CdSbO3 (R3)
functional: G0W0+BSE
binding energy E_b of the lowest-energy direct exciton: 0.453 eV
photon energy of the first optically allowed exciton resonance: 2.494 eV

AuBi2Mg6 (P-62m), neutral antisite Au on the Bi sublattice (AuBi), 27-atom host supercell
functional: mBEEF
density of states within about 0.4 eV of the Fermi energy: 0.321 states/eV per atom

Cl3RbSr (100) surface (Pnma), d_slab = 7.9 Å
functional: r2SCAN meta-GGA
valence band maximum below the vacuum level: 7.11 eV

Rh3V2 (010) surface (Immm), d_slab = 3.6 Å
functional: r2SCAN meta-GGA
remark: doubtful: it includes the strain energy of another functional's geometry
surface energy γ: 2.22 J/m2

BaGaPd2Sb (100) surface (P4/nmm), d_slab = 6.9 Å
functional: DFT-LDA
density of states within about 0.2 eV of the Fermi energy: 0.798 states/eV per atom

In2Ni8P (P4/mmm), O substituting for P (OP), 1/4 substitution
functional: HSE06 hybrid DFT
density of states within about 0.4 eV of the Fermi energy: 0.415 states/eV per atom

AlIn6P5Sb2 (R3m), neutral P monovacancy (VP) (site 5 of 5), 42-atom supercell, elemental reference states
functional: MACE-MPA-0 (machine-learned potential)
E_form: 1.74 eV

O4SbV (001) surface (P21/c), d_slab = 5.2 Å
functional: HSE06 hybrid DFT
remark: not the ground state
calculated band gap E_g: 2.47 eV

AlCo4Fe3 (P4/mmm)
functional: SCAN+rVV10
density of states within about 0.4 eV of the Fermi energy: 0.227 states/eV per atom
spin polarization near the Fermi level: 34.24 %
largest local spin magnetic moment μ_spin: 2.995 Bohr magnetons

F12MnTa2 (P-1), nanosheet, 2L
functional: DFT-LDA
valence band maximum below the vacuum level: 7.09 eV

Cu2Mg4Y3 (C2/m)
functional: PET-OMAD-S (machine-learned potential)
isotropic shear modulus μ (Hill approximation): 17.94 GPa
isotropic Young's modulus in the Voigt–Reuss–Hill (VRH) scheme: 47.54 GPa
Voigt-Reuss-Hill Poisson ratio ν_VRH: 0.325
isotropic aggregate V_P: 4.208 km s⁻¹
polycrystalline transverse sound velocity: 2.143 km s⁻¹
θ_D from elastic constants: 250.7 K

C2CuSbSc4 (P-6m2), Sn substituting for Sb (SnSb), 1/4 substitution
functional: MACE-MPA-0 (machine-learned potential)
energy of substitution: 0.03 eV

Ni3Si4 (R-3m), Al substituting for Si (AlSi) (6-fold site), 1/16 substitution
functional: GGA-PBEsol
energy of substitution: -0.10 eV

La3Co2Sn7 (P2/m), Ni substituting for Co, 1 in 4
functional: vdW-DF-cx
remark: doubtful: it includes the strain energy of another functional's geometry
energy of substitution: -0.39 eV

GeHgSe (110) surface (Pmn21), d_slab = 16.6 Å
functional: HSE12
valence band maximum below the vacuum level: 4.72 eV

CdMg4O8Zn3 (P1), neutral O monovacancy (VO) (site 4 of 8), 32-atom host supercell
functional: r2SCAN meta-GGA
mean outward NN displacement Δr around the defect: -0.171 angstrom
largest displacement magnitude among host-lattice atoms: 0.522 angstrom

IrLu4O12Sc2 (P1)
functional: HSE06 hybrid DFT
polycrystalline transverse sound velocity: 2.963 km s⁻¹
θ_D from elastic constants: 426.6 K

Zr2Co3Al (P63/mmc)
functional: PET-OMat-S (machine-learned potential)
remark: without LO-TO splitting
highest Γ-point phonon frequency: 388 1/cm

GaTi2 (001) surface (Cmcm), d_slab = 9.1 Å
functional: HSE06 hybrid DFT
calculated band gap E_g: 0.00 eV

cubic perovskite F3MgTl, Pb substituting for Tl (PbTl), 1/8 substitution
functional: HSE06 hybrid DFT
calculated widest gap in the density of states around E_F: 4.844 eV
calculated occupied-unoccupied gap: 0.000 eV

BaGa2GeIn (C2)
functional: MACE-MPA-0 (machine-learned potential)
remark: doubtful: it relaxed to a cell whose proportions differ from the given one's by over 8%; without LO-TO splitting
highest Γ-point phonon frequency: 174 1/cm

G-phase Al12Mn, Pd substituting for Al (PdAl), 1/24 substitution
functional: mTASK
density of states within about 0.4 eV of the Fermi energy: 0.317 states/eV per atom

Ag4CuIn (P3m1), neutral In monovacancy (VIn), 24-atom supercell, elemental reference states
functional: r2SCAN+SOC
remark: doubtful: it includes the strain energy of another functional's geometry
E_form: -0.51 eV

AlIn3Sb4 (11-20) surface (P3m1), d_slab = 6.8 Å
functional: HSE06 hybrid DFT
surface energy γ: 0.41 J/m2